Simulation summary

Crystal; Symmetry; Case; Method; Remark; Result
NbN; P-6m2; Ru migration by the vacancy mechanism, on Nb's site, paired with a vacancy of Nb; r2SCAN; -; "Bader charge of Ru (in the lowest state) 0.56 e; magnetic moment of Ru (in the lowest state) 0.0 μB; relaxation volume (in the lowest state) -3.6 Å³; shortest Ru-N distance (in the lowest state) 1.94 Å"
bare Ru(0001); -; "surface Ru atom (bonded to H and 9 Ru, and to C of the adsorbate; level with the adsorbate-free surface's top heavy atom; one of 2 alike) beside the adsorbed product of the step ZnEt2 → ZnEt* + Et*, coverage 0.99 per nm²"; r2SCAN on r2SCAN+rVV10 geometries; the product may have lower forms; "Bader charge of Ru (ground state) 0.05 e; Bader charge of Ru (with the core hole, counting its charge) -0.23 e"
bare TiN(100); -; Ru atom (bonded to 4 O, and to N of the surface) of intact adsorbed RuO4, coverage 0.86 per nm²; r2SCAN on r2SCAN+rVV10 geometries; partly dissociated, with a bond stretched by over 18%; "Bader charge of Ru (ground state) 1.18 e; Bader charge of Ru (with the core hole, counting its charge) 0.84 e; adsorbate's gain of Bader electrons with the core hole (which overstates the charge transfer) 1.10"
clean RuAl(110); -; "surface Ru atom (bonded to 6 Al and 4 Ru, and to F and Si of the adsorbate; level with the adsorbate-free surface's top heavy atom) beside intact adsorbed SiF4, adsorbate coverage of 1.00 per nm²"; r2SCAN on r2SCAN+rVV10 geometries; "partly dissociated, with a bond stretched by over 18%; at best metastable, as a reacted form is lower"; "Bader charge of Ru (ground state) -1.61 e; Bader charge of Ru (with the core hole, counting its charge) -1.46 e"
an extra Ru atom in amorphous TiN; -; relaxed from the largest voids, mean over sites; r2SCAN; a learned potential made the glass; "Bader charge of Ru (at rest) -0.14 e; Bader volume of Ru (at rest) 16.3 Å³; magnetic moment of Ru (at rest) 0.0 μB; distance from Ru to its nearest atom (at rest) 2.03 Å"
Ru adatom on free-standing graphene with a divacancy having 4 edge C atoms substituted by O; -; at its final position after adsorption; r2SCAN+rVV10; -; "Bader charge of Ru 0.87 e; Hirshfeld moment of Ru 1.02 μB; net spin moment 2 μB; shortest Ru-C distance 1.93 Å; shortest Ru-O distance 1.95 Å"
H-free amorphous silicon oxycarbide (9% C) with one extra Ru atom; -; charge +3 e, most stable site in each amorphous cell, cell-averaged; r2SCAN; the glass is a bond-switching model; "Bader charge of Ru 0.47 e; net spin moment 1 μB"
atomic Ru incorporated interstitially in a-C:H ([H] = 36 at.%); -; charge +1 e, most stable site in each amorphous cell, cell-averaged; r2SCAN; the glass is a bond-switching model; "Bader charge of Ru 0.69 e; net spin moment 1 μB"